Relaxed structures from a DFT study of Ga on As's site next to N on As's site in GaAs (F-43m)

They can include metastable forms and reference structures, such as a clean host or a free molecule. Learned potentials proposed many of the starting structures, and made any amorphous part.

A periodic cell (As126Ga129N, charge -1, net moment 1 μB), relaxed in r2SCAN:
256
Lattice="-11.3358 11.3358 11.3358 11.3358 -11.3358 11.3358 11.3358 11.3358 -11.3358" pbc="T T T"
Ga 11.33 8.522 -8.497
As 7.087 7.09 -7.088
As 12.751 7.094 -7.086
As 9.919 9.944 -7.085
As 7.166 12.837 -7.084
Ga 5.671 5.673 -5.669
Ga 11.342 5.672 -5.666
Ga 8.512 8.515 -5.678
Ga 5.724 11.395 -5.674
As 4.255 7.091 -4.254
As 9.921 7.09 -4.254
As 7.094 9.933 -4.26
As 4.259 12.759 -4.255
As 12.763 4.253 -4.242
Ga 8.508 11.395 -2.89
Ga 5.709 14.175 -2.875
Ga 5.665 2.843 -2.831
Ga 2.833 5.677 -2.826
Ga 8.503 5.673 -2.837
Ga 14.189 5.669 -2.816
Ga 5.673 8.511 -2.84
Ga 11.339 8.508 -2.835
Ga 2.844 11.331 -2.834
Ga 2.832 17.009 -2.828
As 9.917 9.954 -1.45
As 1.421 1.447 -1.402
As 7.081 1.419 -1.415
As 12.753 1.416 -1.418
As 18.414 1.416 -1.413
As 4.249 4.253 -1.415
As 9.918 4.251 -1.419
As 15.618 4.255 -1.385
As 7.087 7.091 -1.421
As 12.756 7.086 -1.413
As 4.245 9.904 -1.412
As 1.42 12.743 -1.415
As 7.088 12.759 -1.425
As 4.273 15.586 -1.44
As 1.417 18.432 -1.409
Ga 5.656 0.018 0.016
Ga 8.497 2.838 0.003
Ga 14.174 2.835 0.002
Ga 19.841 2.814 0.019
Ga 5.659 5.677 0.001
Ga 11.335 5.669 0
Ga 2.828 8.464 0.006
Ga 8.504 8.524 -0.022
Ga 0.002 11.316 0.004
Ga 5.668 11.331 -0.01
Ga 2.848 14.166 -0.014
Ga 0.004 17.009 0.007
Ga -0.006 0.086 0.058
Ga 2.777 2.93 0.055
As 1.406 -1.388 1.427
As 7.082 -1.411 1.418
As 18.417 -1.41 1.419
As 4.234 1.448 1.412
As 9.919 1.409 1.408
As 15.59 1.42 1.419
As 7.08 4.252 1.419
As 12.752 4.252 1.418
As 4.246 7.066 1.442
As 9.914 7.095 1.406
As 1.415 9.896 1.419
As 7.087 9.922 1.414
As -1.415 12.744 1.419
As 4.249 12.743 1.414
As 1.426 15.585 1.407
As 7.079 15.587 1.417
As -1.416 18.43 1.418
As -1.403 1.518 1.519
Ga 1.319 4.268 1.516
As -1.41 6.979 1.478
Ga 5.644 -2.806 2.837
Ga 11.338 -2.836 2.836
Ga 17.004 -2.828 2.831
Ga 8.503 -0.001 2.837
Ga 14.174 0.003 2.832
Ga 19.839 0.028 2.816
Ga 2.775 0.086 2.839
Ga 5.661 2.834 2.848
Ga 11.333 2.831 2.831
Ga 17.021 2.833 2.831
Ga 2.85 5.569 2.845
Ga 8.498 5.67 2.83
Ga 14.173 5.661 2.844
Ga 0.01 8.448 2.824
Ga 5.665 8.494 2.827
Ga 11.334 8.5 2.831
Ga -2.825 11.322 2.843
Ga 2.829 11.316 2.831
Ga 8.5 11.337 2.831
Ga 0.006 14.166 2.828
Ga 5.661 14.164 2.831
Ga 2.827 17.01 2.83
Ga -0.235 3.213 3.068
Ga -2.624 5.464 3.07
As 7.068 -4.237 4.247
As 4.215 -1.372 4.243
As 1.314 1.518 4.236
As 1.357 6.98 4.244
As -1.411 9.889 4.245
As 9.917 9.917 4.249
As 1.415 12.744 4.248
As 7.068 12.738 4.25
As -1.411 15.589 4.245
As 4.238 15.585 4.241
As 12.764 -4.241 4.255
As 9.921 -1.418 4.252
As 15.62 -1.381 4.253
As 7.09 1.414 4.257
As 12.753 1.419 4.251
As 4.288 4.242 4.306
N -1.484 4.285 4.317
As 9.918 4.251 4.255
As 15.597 4.251 4.255
As -4.187 7.016 4.262
As 7.086 7.084 4.256
As 12.751 7.084 4.253
As 4.216 9.876 4.255
As -4.248 12.749 4.25
Ga -2.636 3.075 5.47
Ga -0.236 5.465 5.457
Ga 11.339 -5.665 5.671
Ga 2.832 -2.819 5.667
Ga 8.499 -2.835 5.668
Ga 14.192 -2.812 5.666
Ga 0.018 0.028 5.666
Ga 5.663 0.002 5.672
Ga 11.338 0.001 5.67
Ga 2.815 2.815 5.664
Ga 8.506 2.826 5.679
Ga 14.173 2.84 5.666
Ga -5.663 5.677 5.681
Ga 5.693 5.657 5.694
Ga 11.333 5.673 5.677
Ga 2.767 8.437 5.661
Ga -2.843 8.492 5.677
Ga 8.501 8.501 5.67
Ga -5.671 11.336 5.67
Ga -0.009 11.322 5.658
Ga 5.642 11.309 5.665
Ga 11.332 11.335 5.666
Ga -2.83 14.171 5.664
Ga 2.828 14.165 5.666
Ga 8.49 14.162 5.663
Ga 5.651 17.006 5.655
As -1.418 1.501 7.004
As 1.334 4.247 7.001
As -4.194 4.258 7.028
As -1.428 7.016 7.021
As 12.75 -7.084 7.09
As 9.913 -4.252 7.084
As 4.25 -4.245 7.085
As 1.414 -1.41 7.088
As 7.082 -1.422 7.091
As 12.756 -1.414 7.083
As 4.247 1.416 7.091
As 9.919 1.402 7.102
As 7.107 4.247 7.112
As 12.752 4.251 7.09
As -7.089 7.09 7.091
As 4.241 7.075 7.078
As 9.922 7.099 7.102
As -4.254 9.92 7.088
As 1.406 9.908 7.08
As 7.079 9.914 7.087
As -1.417 12.749 7.081
As 4.243 12.746 7.085
As 9.912 12.749 7.079
As -7.088 12.755 7.088
As -4.247 15.588 7.081
As 7.058 15.583 7.062
Ga 2.777 5.659 8.443
Ga 11.321 -8.503 8.507
Ga 8.476 -5.679 8.477
Ga 5.671 -2.841 8.514
Ga 11.343 -2.842 8.505
Ga 2.837 -0.003 8.507
Ga 8.505 -0.026 8.527
Ga 0.002 2.833 8.484
Ga 5.666 2.829 8.506
Ga 11.339 2.828 8.508
Ga -2.848 5.677 8.496
Ga 8.515 5.67 8.519
Ga -5.677 8.512 8.51
Ga -0.009 8.453 8.455
Ga 5.655 8.495 8.498
Ga 11.333 8.53 8.525
Ga -2.837 11.336 8.504
Ga 2.824 11.327 8.498
Ga 8.497 11.337 8.507
Ga 0 14.169 8.5
Ga 5.663 14.165 8.504
As 9.863 -7.094 9.881
As 7.092 -4.261 9.929
As 12.728 -4.271 9.924
As 4.252 -1.421 9.926
As 1.415 1.42 9.915
As 7.085 1.41 9.927
As 9.928 4.249 9.931
As -1.422 4.251 9.908
As 4.219 4.255 9.887
As -4.257 7.09 9.923
As 1.405 7.073 9.908
As 7.085 7.09 9.92
As -7.092 9.935 9.925
As -1.417 9.891 9.892
As 4.243 9.915 9.917
As 9.915 -1.46 9.953
As 9.926 9.964 9.955
Ga 11.324 -5.768 11.319
Ga 2.843 -2.841 11.344
Ga 0.001 0.003 11.331
Ga 5.672 -0.009 11.345
Ga -2.833 2.84 11.333
Ga 2.832 2.835 11.331
Ga 8.503 2.829 11.341
Ga -5.674 5.673 11.337
Ga -0.01 5.661 11.332
Ga 5.65 5.668 11.317
Ga -8.512 8.526 11.346
Ga -2.837 8.504 11.337
Ga 2.825 8.494 11.326
Ga 8.503 8.517 11.337
Ga -0.003 11.32 11.321
Ga 5.662 11.333 11.333
Ga 5.727 -5.677 11.393
Ga 8.509 -2.899 11.403
As 7.076 4.253 12.743
As 4.246 7.086 12.75
As 7.168 -7.089 12.835
As 4.262 -4.263 12.764
As 1.419 -1.42 12.752
As 7.09 -1.429 12.764
As -1.417 1.419 12.752
As 4.251 1.416 12.753
As 1.415 4.252 12.753
As -7.093 7.096 12.753
As -1.419 7.084 12.754
As 1.418 9.916 12.75
Ga 5.715 -2.883 14.178
Ga 2.849 -0.016 14.172
Ga 0.002 2.831 14.172
Ga 5.67 2.833 14.17
Ga -2.843 5.673 14.172
Ga 2.834 5.669 14.171
Ga 8.5 5.672 14.163
As 4.277 -1.445 15.586
As 1.425 1.409 15.586
As -1.421 4.252 15.587
As 4.252 4.251 15.587
Ga 2.833 -2.833 17.006
Ga 2.831 2.837 17.009
As 1.416 -1.411 18.423
Ga 2.818 0.017 19.849

A periodic cell (As126Ga129N, charge -2), relaxed in r2SCAN:
256
Lattice="-11.3358 11.3358 11.3358 11.3358 -11.3358 11.3358 11.3358 11.3358 -11.3358" pbc="T T T"
As 7.081 7.094 -7.08
As 9.916 9.917 -7.081
Ga 11.333 5.666 -5.661
Ga 8.495 8.51 -5.654
Ga 14.171 8.493 -5.672
Ga 5.659 11.34 -5.66
Ga 11.321 11.34 -5.653
Ga 8.494 14.163 -5.669
Ga 5.664 5.691 -5.644
As 15.59 7.046 -4.286
As 7.084 4.256 -4.246
As 4.254 7.121 -4.212
As 9.916 7.09 -4.247
As 7.074 9.929 -4.234
As 4.252 12.751 -4.233
As 9.891 12.752 -4.223
As 4.249 18.394 -4.224
Ga 11.335 2.837 -2.838
Ga 16.979 2.834 -2.831
Ga 2.828 5.672 -2.829
Ga 8.491 5.684 -2.823
Ga 14.164 5.663 -2.838
Ga 11.334 8.512 -2.836
Ga 5.66 8.56 -2.763
Ga 2.833 11.329 -2.804
Ga 8.456 11.345 -2.782
Ga 5.678 14.178 -2.82
Ga 2.845 16.955 -2.785
As 4.248 4.238 -1.431
As 9.914 4.257 -1.417
As 15.584 4.265 -1.404
As 1.42 7.092 -1.412
As 7.076 7.097 -1.4
As 12.749 7.089 -1.42
As 9.923 9.93 -1.421
As 1.429 18.407 -1.405
As 4.246 9.999 -1.32
As 1.497 12.746 -1.325
As 7.015 12.758 -1.345
As 4.255 15.519 -1.349
Ga 0.008 -0.005 0.006
Ga 5.669 0.005 -0.002
Ga 11.334 0.004 -0.003
Ga 2.824 2.836 -0.006
Ga 8.497 2.839 0.003
Ga 14.159 2.84 -0.002
Ga 19.833 2.831 -0.005
Ga 5.643 5.665 0
Ga 11.311 5.693 0.005
Ga 2.819 8.518 0.032
Ga 8.452 8.578 0.001
Ga 0.013 11.304 0.002
Ga 0.062 16.94 0.012
Ga 5.678 16.99 -0.008
Ga 5.466 11.564 0.232
Ga 3.08 13.951 0.219
As 1.424 -1.419 1.425
As 7.078 -1.415 1.424
As -1.417 1.415 1.416
As 4.25 1.423 1.419
As 9.919 1.418 1.419
As 15.586 1.415 1.411
As 1.417 4.254 1.417
As 7.086 4.257 1.417
As 12.74 4.263 1.416
As -1.387 7.116 1.421
As 4.271 7.088 1.407
As 9.882 7.118 1.413
As 12.748 9.92 1.419
As 1.491 10.02 1.429
As 7.012 9.979 1.412
As -1.398 12.752 1.418
N 4.285 12.804 1.366
As 9.906 12.752 1.418
As 1.497 15.495 1.424
As 7.015 15.515 1.412
As -1.384 18.386 1.414
As 4.252 18.403 1.419
Ga 3.19 11.523 2.647
Ga 5.466 13.938 2.606
Ga 17.004 -2.832 2.831
Ga 2.833 0.005 2.842
Ga 8.5 0.004 2.839
Ga 14.169 -0.007 2.83
Ga 19.836 -0.005 2.83
Ga -0.001 2.838 2.83
Ga 5.67 2.848 2.842
Ga 11.344 2.828 2.839
Ga 17.005 2.836 2.829
Ga -2.815 5.685 2.828
Ga 2.836 5.699 2.824
Ga 14.164 5.67 2.837
Ga 0.074 8.549 2.825
Ga 11.319 8.506 2.838
Ga -2.817 11.339 2.831
Ga 8.462 11.335 2.835
Ga -2.835 17.008 2.839
Ga 2.832 16.974 2.841
Ga 0.002 19.829 2.837
Ga 8.511 5.664 2.851
Ga 5.624 8.553 2.889
Ga 0.013 14.168 2.866
As 18.413 1.41 4.249
As -1.43 4.24 4.25
As 7.098 7.078 4.228
As -1.394 9.927 4.243
As 9.901 9.92 4.249
Ga 4.262 10 4.17
As 1.491 12.741 4.151
As 7.012 12.758 4.191
As 4.246 15.49 4.171
As 12.757 -4.246 4.251
As 4.251 -1.418 4.252
As 9.916 -1.42 4.253
As 15.587 -1.418 4.252
As 1.409 1.421 4.261
As 7.095 1.425 4.263
As 12.76 1.409 4.254
As 9.938 4.239 4.257
As 4.252 4.268 4.25
As 15.587 4.251 4.252
As -4.244 7.09 4.252
As 1.41 7.083 4.262
As 12.746 7.083 4.255
As -4.246 12.753 4.251
As -1.425 15.596 4.252
As 1.419 18.411 4.25
Ga 2.863 8.629 5.541
Ga -0.004 5.669 5.645
Ga 0.074 11.345 5.621
Ga 5.624 11.281 5.617
Ga 8.452 14.169 5.592
Ga 5.66 16.933 5.61
Ga 8.495 -2.847 5.661
Ga 14.171 -2.83 5.677
Ga 5.668 0.003 5.666
Ga 11.338 -0.003 5.677
Ga 2.837 2.85 5.663
Ga 8.523 2.838 5.693
Ga 14.179 2.825 5.676
Ga -5.664 5.67 5.668
Ga 5.67 5.704 5.668
Ga 11.34 5.661 5.683
Ga -2.813 8.511 5.659
Ga 8.479 8.498 5.672
Ga 14.167 8.485 5.685
Ga -5.664 11.333 5.665
Ga 11.319 11.332 5.664
Ga 2.819 14.138 5.652
Ga -2.828 14.173 5.672
As 4.219 7.131 7.039
As 12.749 -7.082 7.081
As 9.916 -4.255 7.08
As 1.421 -1.417 7.08
As 7.081 -1.422 7.076
As 12.755 -1.416 7.095
As 4.252 1.423 7.083
As 9.952 1.42 7.12
As 12.765 4.24 7.099
As -4.25 4.252 7.085
As 1.416 4.262 7.08
As 7.086 4.259 7.085
As -1.41 7.088 7.082
As 9.92 7.083 7.087
As -4.244 9.918 7.08
As 1.41 9.908 7.087
As 7.098 9.942 7.092
As 12.746 9.915 7.087
As -1.387 12.749 7.054
As 4.271 12.763 7.082
As 9.882 12.757 7.052
As 1.42 15.582 7.078
As 7.076 15.57 7.073
Ga 8.491 -5.679 8.487
Ga 5.664 -2.858 8.479
Ga 11.333 -2.84 8.504
Ga 2.837 0.003 8.499
Ga 8.501 -0.005 8.498
Ga 0.004 2.842 8.496
Ga 5.673 2.841 8.502
Ga -2.828 5.676 8.495
Ga 2.854 5.697 8.473
Ga 8.513 5.662 8.508
Ga -5.664 8.502 8.5
Ga -0.004 8.526 8.501
Ga 5.67 8.502 8.466
Ga 11.34 8.487 8.509
Ga -2.815 11.342 8.485
Ga 2.836 11.346 8.471
Ga 8.511 11.319 8.506
Ga -5.672 14.164 8.495
Ga 11.398 2.822 8.566
As 9.914 -7.085 9.913
As 7.084 -4.255 9.914
As 4.253 -1.428 9.907
As 9.911 -1.417 9.909
As 1.419 1.42 9.917
As 7.086 1.417 9.918
As 9.932 4.239 9.931
As -1.416 4.254 9.916
As 4.249 4.259 9.911
As -4.25 7.085 9.918
As 1.416 7.09 9.908
As 7.086 7.085 9.911
As -7.085 9.918 9.919
As -1.43 9.92 9.93
As 4.252 9.92 9.902
As 9.938 9.913 9.931
As -4.243 12.752 9.909
As 1.417 12.753 9.916
As 7.086 12.753 9.913
Ga 5.664 -5.661 11.342
Ga 11.335 -5.664 11.333
Ga 2.83 -2.831 11.335
Ga 8.507 -2.838 11.333
Ga -0.005 0.012 11.34
Ga 5.671 -0.006 11.332
Ga -2.842 2.842 11.328
Ga 2.84 2.839 11.331
Ga 8.512 2.821 11.349
Ga 0.004 5.674 11.328
Ga 5.674 5.668 11.33
Ga -8.493 8.494 11.345
Ga -2.842 8.504 11.343
Ga 2.837 8.507 11.32
Ga 8.523 8.477 11.332
Ga 5.67 11.328 11.322
As 4.252 7.087 12.747
As 1.409 9.909 12.749
As 7.095 9.907 12.745
As 7.092 -7.075 12.754
As 4.249 -4.244 12.759
As 7.09 -1.417 12.753
As 4.252 1.415 12.755
As 1.419 4.253 12.75
As 7.086 4.252 12.754
As -1.445 7.058 12.753
Ga 5.671 -2.83 14.173
Ga 2.832 -0.005 14.175
Ga -0.005 2.83 14.158
Ga 5.671 2.838 14.176
Ga -2.88 5.617 14.161
Ga 2.837 5.671 14.167
Ga -5.677 8.494 14.166
Ga -0.015 8.488 14.166
As 4.248 -1.427 15.597
As 1.412 1.416 15.586
As -1.413 4.255 15.576
As 4.253 4.263 15.598
As -4.262 7.068 15.577
Ga 2.83 2.835 17.001
Ga -0.002 5.67 16.994
As 4.249 1.411 18.414
Ga 2.829 -0.003 19.836
Ga -0.025 2.829 19.813
As 1.404 1.418 21.243
